| Crystal | Space group | Functional | Heat of formation [eV/atom] |
|---|---|---|---|
| cubic HfSe2 (hafnium(IV) selenide) | No. 225 | PBE | -0.94 |
| cubic TiTaMo2 | No. 225 | r2SCAN | -0.11 |
| Os4AlGaO8 | F-43m | r2SCAN | -0.86 |
| trigonal AgPd2AuSb2 | No. 156 | PBEsol | -0.14 |